Calculated properties

Calculations on Mo interstitial in a-GeS₂ (charge 0, mean over cells' lowest sites) with r2SCAN (remark: this method missed its lab check; a learned potential made the glass; the guest binds to a flaw of the glass in some cells) yield a NN distance around Mo of 2.11 angstrom.